DFT results

According to r2SCAN on r2SCAN+rVV10 geometries, a surface O atom (bonded to Si, and to Ta of the adsorbate; 0.1 Å above the adsorbate-free surface's top heavy atom) beside reacted Ta(NtBu)(NMe2)3 (turned into C10H29N4Ta (with H2 from the slab, on O)) on (101)-oriented α-cristobalite SiO2 with a single-silanol surface concentration of 4.9 × 10¹⁴ cm⁻² (surface coverage 0.61 nm⁻²) (remark: other products may be lower) has a Bader effective charge of oxygen in the ground state of -1.46 e and a QTAIM charge of O in the presence of the core hole, including the hole's charge of -0.84 e.